DFT results

Crystal	Space group	Theory	Result
Ba$_{4}$SrRu$_{3}$O$_{12}$ (barium strontium ruthenium oxide)	P6$_{3}$mc	r2SCAN	principal EFG component V$_{zz}$ at the Sr site -5.54 ×10²¹ V/m²; EFG asymmetry (Sr) 0.00; abs(C$_{Q}$) for Sr 40.8 MHz; highest nuclear quadrupole resonance frequency of strontium 6.80 MHz
RbPbBr$_{2}$Cl	I4/mcm	r2SCAN+rVV10	principal EFG component V$_{zz}$ at the Br site 16.7 ×10²¹ V/m²; EFG asymmetry (Br) 0.06; abs(C$_{Q}$) for Br 125 MHz; highest nuclear quadrupole resonance frequency of bromine 62.4 MHz; principal EFG component V$_{zz}$ at the Cl site 8.37 ×10²¹ V/m²; EFG asymmetry (Cl) 0.00
SrCrC	P4/nmm	r2SCAN+rVV10	principal EFG component V$_{zz}$ at the Sr site -8.05 ×10²¹ V/m²; EFG asymmetry (Sr) 0.00; abs(C$_{Q}$) for Sr 59.4 MHz; highest nuclear quadrupole resonance frequency of strontium 9.90 MHz; principal EFG component V$_{zz}$ at the Cr site 8.99 ×10²¹ V/m²; EFG asymmetry (Cr) 0.00
CoZnSn	P21/m	r2SCAN	principal EFG component V$_{zz}$ at the Co site 3.30 ×10²¹ V/m²; EFG asymmetry (Co) 0.99; abs(C$_{Q}$) for Co 33.5 MHz; highest nuclear quadrupole resonance frequency of cobalt 6.41 MHz; principal EFG component V$_{zz}$ at the Zn site 5.93 ×10²¹ V/m²; EFG asymmetry (Zn) 0.90
NH$_{4}$H$_{2}$PO$_{2}$	Cmme	r2SCAN+rVV10	principal EFG component V$_{zz}$ at the O site 7.59 ×10²¹ V/m²; EFG asymmetry (O) 0.02; abs(C$_{Q}$) for O 4.70 MHz; highest nuclear quadrupole resonance frequency of oxygen 1.41 MHz
Y-Ni-Sn compound Y$_{2}$Ni$_{4}$Sn$_{3}$	Cmce	r2SCAN	principal EFG component V$_{zz}$ at the Y site 5.58 ×10²¹ V/m²; EFG asymmetry (Y) 0.04
Fe12SiB5	Immm	r2SCAN	principal EFG component V$_{zz}$ at the Si site 2.73 ×10²¹ V/m²; EFG asymmetry (Si) 0.38
Pd$_{2}$GeSi	P2$_{1}$/m	r2SCAN	principal EFG component V$_{zz}$ at the Ge site -6.29 ×10²¹ V/m²; EFG asymmetry (Ge) 0.34; abs(C$_{Q}$) for Ge 29.8 MHz; highest nuclear quadrupole resonance frequency of germanium 4.92 MHz; principal EFG component V$_{zz}$ at the Si site -2.51 ×10²¹ V/m²; EFG asymmetry (Si) 0.23
Zr6SiBi2	P-62m	r2SCAN	principal EFG component V$_{zz}$ at the Si site -2.49 ×10²¹ V/m²; EFG asymmetry (Si) 0.00; principal EFG component V$_{zz}$ at the Bi site 5.97 ×10²¹ V/m²; EFG asymmetry (Bi) 0.00; abs(C$_{Q}$) for Bi 60.9 MHz; highest nuclear quadrupole resonance frequency of bismuth 10.2 MHz
Ag$_{2}$PoSe$_{3}$	C2/c	r2SCAN+rVV10	principal EFG component V$_{zz}$ at the Po site 10.5 ×10²¹ V/m²; EFG asymmetry (Po) 0.84
Rb$_{2}$MgBrCl$_{3}$	Immm	r2SCAN+rVV10	principal EFG component V$_{zz}$ at the Rb site -1.63 ×10²¹ V/m²; EFG asymmetry (Rb) 0.21; abs(C$_{Q}$) for Rb 5.25 MHz; highest nuclear quadrupole resonance frequency of rubidium 2.64 MHz; principal EFG component V$_{zz}$ at the Mg site -0.59 ×10²¹ V/m²; EFG asymmetry (Mg) 0.77
LaSnF$_{5}$ (lanthanum tin fluoride)	C2/c	r2SCAN	principal EFG component V$_{zz}$ at the La site 14.0 ×10²¹ V/m²; EFG asymmetry (La) 0.53; abs(C$_{Q}$) for La 69.8 MHz; highest nuclear quadrupole resonance frequency of lanthanum 14.5 MHz; principal EFG component V$_{zz}$ at the Sn site -19.0 ×10²¹ V/m²; EFG asymmetry (Sn) 0.39
C$_{11}$H$_{16}$N$_{2}$O$_{2}$S	P$\bar{1}$	r2SCAN+rVV10	principal EFG component V$_{zz}$ at the S site 4.14 ×10²¹ V/m²; EFG asymmetry (S) 0.28; abs(C$_{Q}$) for S 6.94 MHz; highest nuclear quadrupole resonance frequency of sulfur 3.52 MHz
K3Br2Cl	P-3m1	r2SCAN+rVV10	principal EFG component V$_{zz}$ at the Br site 0.84 ×10²¹ V/m²; EFG asymmetry (Br) 0.00; abs(C$_{Q}$) for Br 6.25 MHz; highest nuclear quadrupole resonance frequency of bromine 3.13 MHz; principal EFG component V$_{zz}$ at the Cl site -0.66 ×10²¹ V/m²; EFG asymmetry (Cl) 0.00
Ag-Au-Ga compound Ag$_{2}$AuGa$_{2}$	C2/c	r2SCAN	principal EFG component V$_{zz}$ at the Ag site 4.78 ×10²¹ V/m²; EFG asymmetry (Ag) 0.47; principal EFG component V$_{zz}$ at the Ga site 8.01 ×10²¹ V/m²; EFG asymmetry (Ga) 0.85; abs(C$_{Q}$) for Ga 33.1 MHz; highest nuclear quadrupole resonance frequency of gallium 18.4 MHz
Rh$_{3}$Bi$_{2}$As (rhodium bismuth arsenide)	Cmc2$_{1}$	r2SCAN	principal EFG component V$_{zz}$ at the Bi site 51.9 ×10²¹ V/m²; EFG asymmetry (Bi) 0.54; abs(C$_{Q}$) for Bi 530 MHz; highest nuclear quadrupole resonance frequency of bismuth 86.2 MHz; principal EFG component V$_{zz}$ at the As site 5.40 ×10²¹ V/m²; EFG asymmetry (As) 0.86
Rb3YF6	Fm-3m	r2SCAN	principal EFG component V$_{zz}$ at the Y site 0.00 ×10²¹ V/m²; principal EFG component V$_{zz}$ at the F site -0.99 ×10²¹ V/m²; EFG asymmetry (F) 0.00
GaGeS3	C2/m	r2SCAN+rVV10	principal EFG component V$_{zz}$ at the Ga site -5.37 ×10²¹ V/m²; EFG asymmetry (Ga) 0.04; abs(C$_{Q}$) for Ga 22.2 MHz; highest nuclear quadrupole resonance frequency of gallium 11.1 MHz; principal EFG component V$_{zz}$ at the Ge site -0.63 ×10²¹ V/m²; EFG asymmetry (Ge) 0.39
Sr-Zn-Ga compound SrZnGa	C2/m	r2SCAN	principal EFG component V$_{zz}$ at the Sr site 2.96 ×10²¹ V/m²; EFG asymmetry (Sr) 0.06; abs(C$_{Q}$) for Sr 21.8 MHz; highest nuclear quadrupole resonance frequency of strontium 3.64 MHz; principal EFG component V$_{zz}$ at the Zn site 3.90 ×10²¹ V/m²; EFG asymmetry (Zn) 0.29
SrTh$_{2}$Se$_{5}$ (strontium thorium selenide)	P2$_{1}$/c	r2SCAN+rVV10	principal EFG component V$_{zz}$ at the Sr site 3.73 ×10²¹ V/m²; EFG asymmetry (Sr) 0.78; abs(C$_{Q}$) for Sr 27.5 MHz; highest nuclear quadrupole resonance frequency of strontium 4.35 MHz
RuSbTe	Pmn2$_{1}$	r2SCAN	principal EFG component V$_{zz}$ at the Ru site 7.74 ×10²¹ V/m²; EFG asymmetry (Ru) 0.62; abs(C$_{Q}$) for Ru 86.1 MHz; highest nuclear quadrupole resonance frequency of ruthenium 24.3 MHz; principal EFG component V$_{zz}$ at the Sb site -29.0 ×10²¹ V/m²; EFG asymmetry (Sb) 0.77
Sr-Y-Au-Ga compound SrYAu$_{2}$Ga$_{2}$	P$\bar{3}$m1	r2SCAN	principal EFG component V$_{zz}$ at the Sr site -3.66 ×10²¹ V/m²; EFG asymmetry (Sr) 0.00; abs(C$_{Q}$) for Sr 27.0 MHz; highest nuclear quadrupole resonance frequency of strontium 4.49 MHz; principal EFG component V$_{zz}$ at the Y site 2.87 ×10²¹ V/m²; EFG asymmetry (Y) 0.00
Cu-Ga compound CuGa$_{2}$	I4/mcm	r2SCAN	principal EFG component V$_{zz}$ at the Cu site -2.71 ×10²¹ V/m²; EFG asymmetry (Cu) 0.00; abs(C$_{Q}$) for Cu 14.4 MHz; highest nuclear quadrupole resonance frequency of copper 7.20 MHz; principal EFG component V$_{zz}$ at the Ga site -3.25 ×10²¹ V/m²; EFG asymmetry (Ga) 0.66
La2MnPt4Si3	P-4m2	r2SCAN	principal EFG component V$_{zz}$ at the La site 4.20 ×10²¹ V/m²; EFG asymmetry (La) 0.79; abs(C$_{Q}$) for La 20.9 MHz; highest nuclear quadrupole resonance frequency of lanthanum 4.19 MHz; principal EFG component V$_{zz}$ at the Mn site 3.59 ×10²¹ V/m²; EFG asymmetry (Mn) 0.14
La3Al	Pmmn	r2SCAN	principal EFG component V$_{zz}$ at the Al site 0.89 ×10²¹ V/m²; EFG asymmetry (Al) 0.90; abs(C$_{Q}$) for Al 3.14 MHz; highest nuclear quadrupole resonance frequency of aluminum 0.844 MHz
LaMg$_{3}$Ge$_{2}$ (lanthanum magnesium germanide)	C2/m	r2SCAN	principal EFG component V$_{zz}$ at the La site 4.47 ×10²¹ V/m²; EFG asymmetry (La) 0.19; abs(C$_{Q}$) for La 22.3 MHz; highest nuclear quadrupole resonance frequency of lanthanum 4.75 MHz
Ta-Nb-Ru compound Ta$_{3}$NbRu$_{2}$	Cmmm	r2SCAN	principal EFG component V$_{zz}$ at the Nb site -9.77 ×10²¹ V/m²; EFG asymmetry (Nb) 0.19; abs(C$_{Q}$) for Nb 75.6 MHz; highest nuclear quadrupole resonance frequency of niobium 12.6 MHz; principal EFG component V$_{zz}$ at the Ru site 5.99 ×10²¹ V/m²; EFG asymmetry (Ru) 0.05
CaSc$_{2}$PaS$_{6}$ (calcium scandium protactinium sulfide)	R3	r2SCAN	principal EFG component V$_{zz}$ at the Ca site 1.10 ×10²¹ V/m²; EFG asymmetry (Ca) 0.00; abs(C$_{Q}$) for Ca 1.09 MHz; highest nuclear quadrupole resonance frequency of calcium 0.233 MHz
Sc-Co-Ag compound Sc$_{5}$Co$_{2}$Ag	I4/mcm	r2SCAN	principal EFG component V$_{zz}$ at the Co site -3.10 ×10²¹ V/m²; EFG asymmetry (Co) 0.65; abs(C$_{Q}$) for Co 31.5 MHz; highest nuclear quadrupole resonance frequency of cobalt 6.44 MHz; principal EFG component V$_{zz}$ at the Ag site 2.30 ×10²¹ V/m²; EFG asymmetry (Ag) 0.00
Mg-Ag-In compound Mg$_{6}$AgIn$_{2}$	P$\bar{6}$2m	r2SCAN	principal EFG component V$_{zz}$ at the Ag site 4.36 ×10²¹ V/m²; EFG asymmetry (Ag) 0.00; principal EFG component V$_{zz}$ at the In site 13.0 ×10²¹ V/m²; EFG asymmetry (In) 0.00; abs(C$_{Q}$) for In 243 MHz; highest nuclear quadrupole resonance frequency of indium 40.5 MHz
Zr3CSbN	P-3m1	r2SCAN	principal EFG component V$_{zz}$ at the C site 0.40 ×10²¹ V/m²; EFG asymmetry (C) 0.00; principal EFG component V$_{zz}$ at the Sb site -19.4 ×10²¹ V/m²; EFG asymmetry (Sb) 0.00; abs(C$_{Q}$) for Sb 255 MHz; highest nuclear quadrupole resonance frequency of antimony 76.6 MHz
NaTiVS$_{4}$ (sodium titanium vanadium sulfide)	Cm	r2SCAN	principal EFG component V$_{zz}$ at the Na site -0.72 ×10²¹ V/m²; EFG asymmetry (Na) 0.24; abs(C$_{Q}$) for Na 1.81 MHz; highest nuclear quadrupole resonance frequency of sodium 0.913 MHz; principal EFG component V$_{zz}$ at the Ti site -1.72 ×10²¹ V/m²; EFG asymmetry (Ti) 0.10